Computed values

Calculations on gaseous Co(MeCp)(chd) (name: (1,3-cyclohexadiene)(methylcyclopentadienyl)cobalt) with ωB97M-V//ωB97X-D3(BJ) yield a Co 3d component of the MO hosting the attached electron after geometry relaxation of the anion of 62 %, a C 2p component of the MO hosting the attached electron after geometry relaxation of the anion of 34 % and a root-mean-square radius of the excess electron's orbital at the optimized anion geometry of 1.7 Å.